Computed values

Calculations on La2MgAg4Ga3 in P-4m2 with DFT-r2SCAN yield a nearest neighbours (Ag–Ga) of 2.55 Å, a nearest neighbours (Mg–Ag) of 2.69 Å and a nearest neighbours (La–Ga) of 3.36 Å.